Simulation summary

At the HSE06 hybrid DFT level, Ag₂InSn₃ in Fmm2, no. 42 shows a density of states within about 0.4 eV of the Fermi level of 0.344 states/eV per atom.
According to r2SCAN meta-GGA, Ba₂CaZn in Cmm2, no. 35 has a density of states within about 0.4 eV of the Fermi level of 1.116 states/eV per atom and a highest zone-centre vibration of the computed cell of 144.1 cm⁻¹.